rev-vdW-DF2 predicts that trigonal ReNbTe<sub>4</sub> (space group No. 156) has an E<sub>f</sub> of -0.05 eV/atom.
PBE+U gives rhombohedral SrNi<sub>2</sub>Mn<sub>2</sub>O<sub>8</sub> (space group No. 148) an E<sub>f</sub> of -1.69 eV/atom.
PBE+U gives orthorhombic Tl<sub>2</sub>MnGaF<sub>7</sub> (space group No. 74) an E<sub>f</sub> of -2.66 eV/atom.
WC gives HfSi3C2Ge2 (space group P3m1) (remark: doubtful: it includes the strain energy of another functional's geometry) an E<sub>f</sub> of 0.12 eV/atom.
PBE predicts that rhombohedral Y<sub>2</sub>AlInN<sub>4</sub> (space group No. 160) (remark: doubtful: it includes the strain energy of another functional's geometry) has an E<sub>f</sub> of -1.15 eV/atom.
r²SCAN+rVV10 predicts that trigonal SnPtTe<sub>4</sub> (space group No. 164) has an E<sub>f</sub> of -0.29 eV/atom.
PBE predicts that K2PbTiO4 (space group I-4m2) has an E<sub>f</sub> of -1.65 eV/atom.
PBEsol predicts that Li8O3S (space group P-42m) has an E<sub>f</sub> of -1.46 eV/atom.
PBEsol predicts that hexagonal Al<sub>3</sub>P<sub>3</sub>N<sub>8</sub> (space group No. 174) (remark: doubtful: it includes the strain energy of another functional's geometry) has an E<sub>f</sub> of -0.85 eV/atom.
PBE gives rhombohedral YTaS<sub>2</sub> (space group No. 166) an E<sub>f</sub> of -1.05 eV/atom.
LDA gives trigonal WSnTe<sub>4</sub> (space group No. 156) (remark: doubtful: it includes the strain energy of another functional's geometry) an E<sub>f</sub> of 0.16 eV/atom.
PBE+U predicts that hexagonal Eu<sub>4</sub>Al<sub>2</sub>Si<sub>3</sub> (space group No. 194) has an E<sub>f</sub> of -0.25 eV/atom.
PBE+U gives triclinic CsRb<sub>2</sub>V<sub>3</sub>O<sub>6</sub> (space group No. 1) an E<sub>f</sub> of -2.12 eV/atom.
LDA predicts that orthorhombic MgSiO<sub>2</sub>I<sub>2</sub> (space group No. 25) has an E<sub>f</sub> of -2.00 eV/atom.
PET-OMat-S (machine-learned potential) gives Au2AgInSn4 (space group P2/m) an E<sub>f</sub> of -0.06 eV/atom.
r2SCAN gives monoclinic Li<sub>2</sub>TaNbO<sub>6</sub> (space group No. 15) (remark: doubtful: it includes the strain energy of another functional's geometry) an E<sub>f</sub> of -2.77 eV/atom.
SevenNet-l3i5 (machine-learned potential) gives monoclinic Zn<sub>4</sub>SiS<sub>6</sub> (space group No. 9) an E<sub>f</sub> of -0.71 eV/atom.
r²SCAN+rVV10 gives Li4Cl3Br (space group C2/m) (remark: doubtful: it includes the strain energy of another functional's geometry) an E<sub>f</sub> of -2.05 eV/atom.
PBE predicts that monoclinic HfTa<sub>3</sub>Cr<sub>2</sub>C<sub>6</sub> (space group No. 5) (ferromagnetic) (remark: doubtful: it includes the strain energy of another functional's geometry) has an E<sub>f</sub> of -0.40 eV/atom.
optB88-vdW gives TaMoSe4 (space group P-6m2) an E<sub>f</sub> of -0.73 eV/atom.
PET-OMat-S (machine-learned potential) predicts that trigonal WReS<sub>2</sub>Se<sub>2</sub> (space group No. 156) (remark: doubtful: it includes the strain energy of another functional's geometry) has an E<sub>f</sub> of -0.42 eV/atom.
PET-OMat-S (machine-learned potential) predicts that NbTi3Si3Ge (space group Pm) has an E<sub>f</sub> of -0.46 eV/atom.
MACE-MPA-0 (machine-learned potential) predicts that orthorhombic Ru<sub>3</sub>Pd<sub>2</sub>Ge<sub>2</sub>Si<sub>3</sub> (space group No. 65) has an E<sub>f</sub> of -0.31 eV/atom.
PBEsol gives trigonal Ti<sub>2</sub>Ni<sub>2</sub>Cu<sub>2</sub>Al<sub>9</sub> (space group No. 156) an E<sub>f</sub> of -0.28 eV/atom.